DFT results

Compound  Symmetry  Case  Functional  Density of states within about 0.4 eV of the Fermi level [states/eV per atom]
Lu2AgTl  Fm-3m, cubic  -  LDA  0.702
MoTiSe2Te2  P3m1, trigonal  Bi dopant on a Se site (next to 3 Ti), sublattice concentration 1/8  r2SCAN+D3(BJ)  0.383
Nb3Ga2  P4/mbm, tetragonal  Si dopant on a Ga site, dopant: Si, 25%  GGA-PBEsol  0.395
Zr2Ga  I4/mcm  neutral Zr vacancy, 24-atom cell  r²SCAN  0.953
CaCuP  P63/mmc, hexagonal  Ni dopant on a Cu site, sublattice concentration 1/8  GGA-PBE  0.152
Li2RhGa  F-43m  neutral Li vacancy (next to 4 Li and 4 Rh), 32-atom cell  GGA-PBEsol  0.329
SnGe7Si2  R3m  -  GGA-PBEsol  0.070
Au3Ag3Sn2  Amm2, orthorhombic  neutral Au vacancy (site 1 of 2), calculated in a cell of 32 atoms  GGA-PBE  0.302